Simulation summary

When K2CdCl4 (space group C2/m) is calculated with GGA-PBEsol, the elastic Debye temperature is 195.8 K. We ran GGA-PBEsol on CuAl2PSe2 (space group I-4m2) and found that its elastic Debye temperature is 345.4 K. When Hf4C3Se (space group Cmmm) is calculated with r²SCAN, the elastic Debye temperature is 460.6 K. We ran GGA-PBEsol on PtPd₂Al (space group P4/mmm, no. 123) and found that its elastic Debye temperature is 338.9 K. When HfNF (space group R-3m) is calculated with r²SCAN, the elastic Debye temperature is 387.0 K. When Y2Ni3 (space group Cmce) is calculated with GGA-PBEsol, the elastic Debye temperature is 270.3 K. When Au₄Ag₂Sn₃ (space group C2/m, no. 12) is calculated with GGA-PBEsol, the elastic Debye temperature is 145.7 K. We ran r²SCAN on Ta₂MoAl₇Co (space group Cm, no. 8) and found that its elastic Debye temperature is 468.4 K. When InTlH₆ (space group Fm3̄m, no. 225) is calculated with r²SCAN, the elastic Debye temperature is 296.2 K. When Cd₂PtO₄ (space group Cmmm, no. 65) is calculated with r²SCAN, the elastic Debye temperature is 330.9 K. When BaCdO2 (space group P4/mmm) is calculated with GGA-PBEsol, the elastic Debye temperature is 311.3 K. When ordered InSb₀.₆As₀.₄ (space group C2, no. 5) is calculated with GGA-PBEsol, the elastic Debye temperature is 208.4 K.